Simulation summary

Calculations on ZrHf3O8 [Cmmm] with DFT-r2SCAN yield a cell volume per atom of 12.6 Å^3/atom.

Calculations on MgPt3N3F3 [Pm] (biaxial ε∥ = -2%, (001) plane) with DFT-PBE yield a longest Pt bond length in the first coordination shell of 2.098 Å and a strain component in the direction normal to (001) of 0.953 %.